Computed values

With DFT (r2SCAN), we obtain for orthorhombic Bi2SO6 in #68 (remark: without LO-TO splitting) a top optical phonon of 1125 cm-1.
With rev-vdW-DF2, we obtain for tetragonal YLuCuO2 in #107 (remark: doubtful: it includes the strain energy of another functional's geometry) an energy of formation of -2.5 eV/atom.
With WC, we obtain for KAlS2 in R-3m a volume of 20 Å³/atom.
With PET-OMAD-S (machine-learned potential), we obtain for Cs3RbS2 in P-4m2 a shear modulus (Hill average) of 2.75 GPa, a Young's modulus (Hill average) of 7.82 GPa, an elastic constant C11 of 22.06 GPa, an elastic constant C12 of 16.61 GPa, an elastic constant C13 of 11.09 GPa and an elastic constant C33 of 24.22 GPa.